DFT results

r²SCAN predicts that Mn$_4$Ni$_4$GeSi$_3$ (Pm) has an electric field gradient V$_{zz}$ at Ge of 1.85 ×10²¹ V/m², an electric field gradient asymmetry η at the germanium nucleus of 0.21, an absolute value of eQV_zz/h at the germanium nucleus of 8.78 MHz and a position of the highest-frequency peak in the germanium NQR spectrum of 1.46 MHz.

r²SCAN predicts that Ta$_3$Mn$_4$Al (P4/mmm) has an electric field gradient V$_{zz}$ at Al of -0.79 ×10²¹ V/m², an electric field gradient asymmetry η at the aluminum nucleus of 0.00, an absolute value of eQV_zz/h at the aluminum nucleus of 2.81 MHz and a position of the highest-frequency peak in the aluminum NQR spectrum of 0.844 MHz.

r2SCAN+rVV10 predicts that LaYTe$_2$ (R-3m) has an electric field gradient V$_{zz}$ at Te of 0.08 ×10²¹ V/m² and an electric field gradient asymmetry η at the tellurium nucleus of 0.00.

r2SCAN+rVV10 gives Cs3AsCl6 (P21/c) an electric field gradient V$_{zz}$ at As of 0.55 ×10²¹ V/m², an electric field gradient asymmetry η at the arsenic nucleus of 0.67, an absolute value of eQV_zz/h at the arsenic nucleus of 4.16 MHz and a position of the highest-frequency peak in the arsenic NQR spectrum of 2.23 MHz.

r2SCAN+rVV10 predicts that K$_3$NaNp$_2$Se$_6$ (C2/m) has an electric field gradient V$_{zz}$ at Na of 0.29 ×10²¹ V/m², an electric field gradient asymmetry η at the sodium nucleus of 0.28, an absolute value of eQV_zz/h at the sodium nucleus of 0.717 MHz and a position of the highest-frequency peak in the sodium NQR spectrum of 0.363 MHz.

r²SCAN gives Zn$_4$KAs$_2$P (#123) an electric field gradient V$_{zz}$ at P of -0.45 ×10²¹ V/m² and an electric field gradient asymmetry η at the phosphorus nucleus of 0.00.

r²SCAN gives BaPdUO$_6$ (P-31c) an electric field gradient V$_{zz}$ at O of 11.3 ×10²¹ V/m², an electric field gradient asymmetry η at the oxygen nucleus of 0.22, an absolute value of eQV_zz/h at the oxygen nucleus of 6.98 MHz and a position of the highest-frequency peak in the oxygen NQR spectrum of 2.07 MHz.

r²SCAN predicts that GdWN$_3$ (P2$_1$/m) has an electric field gradient V$_{zz}$ at Gd of -14.7 ×10²¹ V/m², an electric field gradient asymmetry η at the gadolinium nucleus of 0.67, an absolute value of eQV_zz/h at the gadolinium nucleus of 451 MHz, a position of the highest-frequency peak in the gadolinium NQR spectrum of 242 MHz, an electric field gradient V$_{zz}$ at W of -14.6 ×10²¹ V/m² and an electric field gradient asymmetry η at the tungsten nucleus of 0.54.

r²SCAN predicts that ScMgZn4 (F-43m) has an electric field gradient V$_{zz}$ at Sc of 0.00 ×10²¹ V/m², an electric field gradient V$_{zz}$ at Mg of 0.00 ×10²¹ V/m², an electric field gradient V$_{zz}$ at Zn of 0.42 ×10²¹ V/m², an electric field gradient asymmetry η at the zinc nucleus of 0.00, an absolute value of eQV_zz/h at the zinc nucleus of 1.25 MHz and a position of the highest-frequency peak in the zinc NQR spectrum of 0.374 MHz.

r²SCAN predicts that CsNbO(SO$_4$)$_2$ (Pnma) has an electric field gradient V$_{zz}$ at Cs of 7.32 ×10²¹ V/m², an electric field gradient asymmetry η at the cesium nucleus of 0.04, an absolute value of eQV_zz/h at the cesium nucleus of 0.607 MHz, a position of the highest-frequency peak in the cesium NQR spectrum of 0.130 MHz, an electric field gradient V$_{zz}$ at Nb of -4.89 ×10²¹ V/m² and an electric field gradient asymmetry η at the niobium nucleus of 0.80.

r²SCAN gives BaAg$_2$VSeS$_3$ (P1) an electric field gradient V$_{zz}$ at Ba of -3.91 ×10²¹ V/m², an electric field gradient asymmetry η at the barium nucleus of 0.82, an absolute value of eQV_zz/h at the barium nucleus of 22.3 MHz, a position of the highest-frequency peak in the barium NQR spectrum of 12.3 MHz, an electric field gradient V$_{zz}$ at V of -4.39 ×10²¹ V/m² and an electric field gradient asymmetry η at the vanadium nucleus of 0.08.

r²SCAN predicts that beta1-PdZn has an electric field gradient V$_{zz}$ at Pd of -1.40 ×10²¹ V/m², an electric field gradient asymmetry η at the palladium nucleus of 0.00, an absolute value of eQV_zz/h at the palladium nucleus of 22.4 MHz, a position of the highest-frequency peak in the palladium NQR spectrum of 6.71 MHz, an electric field gradient V$_{zz}$ at Zn of 0.85 ×10²¹ V/m² and an electric field gradient asymmetry η at the zinc nucleus of 0.00.

r²SCAN gives MgIn$_2$O$_4$ (Imma) an electric field gradient V$_{zz}$ at Mg of -0.135 ×10²¹ V/m², an electric field gradient asymmetry η at the magnesium nucleus of 0.11, an absolute value of eQV_zz/h at the magnesium nucleus of 0.652 MHz and a position of the highest-frequency peak in the magnesium NQR spectrum of 0.195 MHz.

r²SCAN predicts that Pu$_2$PON (P3m1) has an electric field gradient V$_{zz}$ at P of -0.03 ×10²¹ V/m², an electric field gradient V$_{zz}$ at O of -0.72 ×10²¹ V/m², an electric field gradient asymmetry η at the oxygen nucleus of 0.00, an absolute value of eQV_zz/h at the oxygen nucleus of 0.447 MHz, a position of the highest-frequency peak in the oxygen NQR spectrum of 0.134 MHz and an electric field gradient V$_{zz}$ at N of -0.02 ×10²¹ V/m².

r2SCAN+U gives Sr2La2CoW2O12 (R-3m) an electric field gradient V$_{zz}$ at W of 13.6 ×10²¹ V/m² and an electric field gradient asymmetry η at the tungsten nucleus of 0.00.

r²SCAN gives Sr$_2$RhPd$_3$In$_4$ (P-4m2) an electric field gradient V$_{zz}$ at Sr of -0.92 ×10²¹ V/m², an electric field gradient asymmetry η at the strontium nucleus of 0.77, an absolute value of eQV_zz/h at the strontium nucleus of 6.76 MHz, a position of the highest-frequency peak in the strontium NQR spectrum of 1.07 MHz, an electric field gradient V$_{zz}$ at Rh of 0.41 ×10²¹ V/m² and an electric field gradient asymmetry η at the rhodium nucleus of 0.00.

r²SCAN predicts that Mg3Pd2Cu (P4/mmm) has an electric field gradient V$_{zz}$ at Pd of 1.37 ×10²¹ V/m², an electric field gradient asymmetry η at the palladium nucleus of 0.00, an absolute value of eQV_zz/h at the palladium nucleus of 21.9 MHz, a position of the highest-frequency peak in the palladium NQR spectrum of 6.57 MHz, an electric field gradient V$_{zz}$ at Cu of 0.07 ×10²¹ V/m² and an electric field gradient asymmetry η at the copper nucleus of 0.00.

r²SCAN predicts that Na$_5$LuMo$_4$O$_{16}$ (I4$_1$/a) has an electric field gradient V$_{zz}$ at Lu of -4.58 ×10²¹ V/m², an electric field gradient asymmetry η at the lutetium nucleus of 0.00, an absolute value of eQV_zz/h at the lutetium nucleus of 387 MHz, a position of the highest-frequency peak in the lutetium NQR spectrum of 82.9 MHz, an electric field gradient V$_{zz}$ at Mo of -7.50 ×10²¹ V/m² and an electric field gradient asymmetry η at the molybdenum nucleus of 0.15.

r²SCAN predicts that Ca$_2$Mg$_2$In$_2$N (I4$_1$/amd) has an electric field gradient V$_{zz}$ at N of 3.19 ×10²¹ V/m², an electric field gradient asymmetry η at the nitrogen nucleus of 0.00, an absolute value of eQV_zz/h at the nitrogen nucleus of 1.58 MHz and a position of the highest-frequency peak in the nitrogen NQR spectrum of 1.18 MHz.

r²SCAN gives LaFe4Al8 (I4/mmm) an electric field gradient V$_{zz}$ at La of 10.7 ×10²¹ V/m², an electric field gradient asymmetry η at the lanthanum nucleus of 0.14, an absolute value of eQV_zz/h at the lanthanum nucleus of 53.3 MHz, a position of the highest-frequency peak in the lanthanum NQR spectrum of 11.4 MHz, an electric field gradient V$_{zz}$ at Fe of -3.40 ×10²¹ V/m² and an electric field gradient asymmetry η at the iron nucleus of 0.61.

r²SCAN gives TaCo$_4$B$_2$ (Cmmm) an electric field gradient V$_{zz}$ at Ta of -14.7 ×10²¹ V/m², an electric field gradient asymmetry η at the tantalum nucleus of 0.04, an absolute value of eQV_zz/h at the tantalum nucleus of 1127 MHz, a position of the highest-frequency peak in the tantalum NQR spectrum of 241 MHz, an electric field gradient V$_{zz}$ at B of -0.33 ×10²¹ V/m² and an electric field gradient asymmetry η at the boron nucleus of 0.26.

r²SCAN gives La$_6$Pd$_{13}$Cd$_4$ (Im-3m) an electric field gradient V$_{zz}$ at La of 4.84 ×10²¹ V/m², an electric field gradient asymmetry η at the lanthanum nucleus of 0.00, an absolute value of eQV_zz/h at the lanthanum nucleus of 24.1 MHz, a position of the highest-frequency peak in the lanthanum NQR spectrum of 5.16 MHz, an electric field gradient V$_{zz}$ at Cd of 14.9 ×10²¹ V/m² and an electric field gradient asymmetry η at the cadmium nucleus of 0.00.

r²SCAN predicts that TaV$_2$Pt (P4$_2$/mmc) has an electric field gradient V$_{zz}$ at Ta of 17.7 ×10²¹ V/m², an electric field gradient asymmetry η at the tantalum nucleus of 0.00, an absolute value of eQV_zz/h at the tantalum nucleus of 1356 MHz, a position of the highest-frequency peak in the tantalum NQR spectrum of 291 MHz, an electric field gradient V$_{zz}$ at V of 1.85 ×10²¹ V/m² and an electric field gradient asymmetry η at the vanadium nucleus of 0.90.

r²SCAN predicts that Y$_4$Co$_3$Zn (Pmm2) has an electric field gradient V$_{zz}$ at Zn of 4.82 ×10²¹ V/m², an electric field gradient asymmetry η at the zinc nucleus of 0.62, an absolute value of eQV_zz/h at the zinc nucleus of 14.2 MHz and a position of the highest-frequency peak in the zinc NQR spectrum of 4.01 MHz.

r2SCAN+U+rVV10 predicts that KCu$_2$TcCl$_8$ (P-1) has an electric field gradient V$_{zz}$ at K of -1.94 ×10²¹ V/m², an electric field gradient asymmetry η at the potassium nucleus of 0.20, an absolute value of eQV_zz/h at the potassium nucleus of 2.82 MHz, a position of the highest-frequency peak in the potassium NQR spectrum of 1.42 MHz, an electric field gradient V$_{zz}$ at Cu of -6.74 ×10²¹ V/m² and an electric field gradient asymmetry η at the copper nucleus of 0.50.

r²SCAN gives BaAgAu$_2$Zn$_2$ (P-3m1) an electric field gradient V$_{zz}$ at Ba of -9.61 ×10²¹ V/m², an electric field gradient asymmetry η at the barium nucleus of 0.00, an absolute value of eQV_zz/h at the barium nucleus of 54.9 MHz, a position of the highest-frequency peak in the barium NQR spectrum of 27.4 MHz, an electric field gradient V$_{zz}$ at Ag of 4.29 ×10²¹ V/m² and an electric field gradient asymmetry η at the silver nucleus of 0.00.

r²SCAN predicts that La$_2$AgZn$_5$ (Cmcm) has an electric field gradient V$_{zz}$ at Ag of 13.9 ×10²¹ V/m² and an electric field gradient asymmetry η at the silver nucleus of 0.43.

r²SCAN predicts that Zr$_2$PdPtCu$_2$Al$_2$ (P-4m2) has an electric field gradient V$_{zz}$ at Zr of -1.56 ×10²¹ V/m², an electric field gradient asymmetry η at the zirconium nucleus of 0.95, an absolute value of eQV_zz/h at the zirconium nucleus of 6.64 MHz, a position of the highest-frequency peak in the zirconium NQR spectrum of 1.77 MHz, an electric field gradient V$_{zz}$ at Pd of 0.00 ×10²¹ V/m² and an electric field gradient V$_{zz}$ at Al of -0.11 ×10²¹ V/m².

r2SCAN+rVV10 gives SrYAgSe$_3$ (P2$_1$/m) an electric field gradient V$_{zz}$ at Ag of 3.14 ×10²¹ V/m², an electric field gradient asymmetry η at the silver nucleus of 0.08, an electric field gradient V$_{zz}$ at Sr of -1.80 ×10²¹ V/m², an electric field gradient asymmetry η at the strontium nucleus of 0.76, an absolute value of eQV_zz/h at the strontium nucleus of 13.3 MHz and a position of the highest-frequency peak in the strontium NQR spectrum of 2.11 MHz.

r²SCAN predicts that Ba$_2$TiTaS$_6$ (R-3m) has an electric field gradient V$_{zz}$ at Ti of -4.05 ×10²¹ V/m², an electric field gradient asymmetry η at the titanium nucleus of 0.00, an absolute value of eQV_zz/h at the titanium nucleus of 24.2 MHz and a position of the highest-frequency peak in the titanium NQR spectrum of 5.18 MHz.

r2SCAN+rVV10 predicts that Y$_6$NiSb$_2$ (P-62m) has an electric field gradient V$_{zz}$ at Ni of 6.54 ×10²¹ V/m², an electric field gradient asymmetry η at the nickel nucleus of 0.00, an absolute value of eQV_zz/h at the nickel nucleus of 25.6 MHz, a position of the highest-frequency peak in the nickel NQR spectrum of 12.8 MHz, an electric field gradient V$_{zz}$ at Sb of -4.07 ×10²¹ V/m² and an electric field gradient asymmetry η at the antimony nucleus of 0.00.

r2SCAN+rVV10 predicts that Cs$_2$NaSbS$_4$ (Fddd) has an electric field gradient V$_{zz}$ at Cs of 10.7 ×10²¹ V/m², an electric field gradient asymmetry η at the cesium nucleus of 0.60, an absolute value of eQV_zz/h at the cesium nucleus of 0.885 MHz, a position of the highest-frequency peak in the cesium NQR spectrum of 0.182 MHz, an electric field gradient V$_{zz}$ at Na of -0.59 ×10²¹ V/m² and an electric field gradient asymmetry η at the sodium nucleus of 0.52.